1. La2Cu3Ga6 (P-62m), (10-10) surface, 6.6 Å film: HISS (remark: doubtful: it includes the strain energy of another functional's geometry) surface energy σ 1.24 J/m²
2. rutile hafnium dioxide(001) surface (P4_2/mnm), film 9.6 angstroms in thickness: MACE-MPA-0+D3(BJ) (machine-learned potential) surface energy σ 2.10 J/m²